In experiments on LaCoO3 (phase not stated), the saturation moment per atom is 0.14 μB (film, 10 K, epitaxially strained on LSAT(111)). LaCoO3 (P-1) was studied in r²SCAN+U, where its saturation magnetic polarisation J_s equals 0.41 T.